TiSSe (No. 186), 2D form, 1 monolayer
functional: optB88-vdW
remark: doubtful
WF: 5.6 eV